Calculated properties

1. CdBi2 (space group Pnnm): r2SCAN+rVV10 plasma frequency for light polarized along a 4.76 eV, plasma frequency for light polarized along b 4.60 eV, plasma frequency ω_p along c 7.81 eV, largest principal plasma frequency 7.81 eV
2. BiSb4S8 (space group F-43m): r2SCAN+rVV10 plasma frequency for light polarized along a 1.08 eV, plasma frequency for light polarized along b 1.08 eV, plasma frequency ω_p along c 1.08 eV, largest principal plasma frequency 1.08 eV